{"compound": "K2RhS2", "space_group": "No. 71", "system": "double counting: following, kelvin: 600", "method": "PBEsol+DMFT at 600 K, paramagnetic", "paramagnetic bandgap Eg calculated with DMFT [eV]": 0.0, "DFT+DMFT mass enhancement factor": 1.7, "Sommerfeld coefficient γ per formula unit from DMFT [mJ/(mol K²)]": 10.8, "largest long-lived local moment along one axis in paramagnetic DMFT [Bohr magnetons]": 0.4, "largest DMFT instantaneous local moment m_inst along the spin quantisation axis [Bohr magnetons]": 1.22}
{"compound": "Co3Ni2Rh", "space_group": "No. 189", "system": "j: 0.2, double counting: fixed, kelvin: 600", "method": "PBEsol+DMFT at 600 K with J = 0.2 eV and a fixed double counting", "magnetic-ion contribution to the states at the poorer edge of the DMFT gap (0 if there is no gap or a wide band sets it) [%]": 0.0}
{"compound": "CsNaCdTe2", "space_group": "No. 156", "method": "HSEsol", "average volume per atom [Å³/atom]": 37.0}
{"compound": "lithium pertechnetate (LiTcO4)", "space_group": "No. 13", "method": "DD-r2SCANH with spin-orbit coupling", "DD-r²SCANH direct–fundamental gap difference Eg,dir − Eg [eV]": 0.00}
{"compound": "KNiO2", "space_group": "I-42d", "method": "r²SCAN", "calculated smallest valence-to-conduction band separation at the same k-point [eV]": 1.27}
{"compound": "NiS4", "space_group": "P2/m", "method": "HSE06+D3", "average volume per atom [Å³/atom]": 16.8}
{"compound": "antimony sesquioxide (Sb2O3)", "space_group": "No. 12", "method": "GGA-PBE", "net magnetic moment μ [μB/atom]": 0.00}
{"compound": "ordered Cs1.5Na0.5BeF4", "space_group": "No. 164", "method": "r²SCAN", "average volume per atom [Å³/atom]": 17.1}
{"compound": "Ru2VGe", "space_group": "Fm-3m", "method": "GGA-PBE", "formation energy [eV/atom]": -0.34}
{"compound": "TlYI4", "space_group": "No. 15", "method": "r²SCAN", "net magnetic moment μ [μB/atom]": 0.00}
{"compound": "LiCuSbO4", "space_group": "No. 13", "method": "r2SCAN+D4", "net magnetic moment μ [μB/atom]": 0.00}
{"compound": "NaCuFeF6", "space_group": "Pc", "method": "r2SCAN+U", "formation energy [eV/atom]": -2.45}